Simulation summary

PBEsol predicts that ordered LiMgAs0.5P0.5 in P-4m2 has a density of 2.512 g/cm³, a mean distance to the nearest neighbour of 2.611 Å, a mean distance from P to its 8 nearest neighbours of 2.609 Å and a mean distance from As to its 8 nearest neighbours of 2.640 Å.

PBE predicts that ordered Ga0.5Sc0.5AlBN3 in Cm has a density of 3.907 g/cm³, a mean distance to the nearest neighbour of 1.735 Å, a lattice constant a of 10.99 Å, a lattice constant b of 3.035 Å, a lattice constant c of 7.134 Å and a β of the conventional cell of 101.6 °.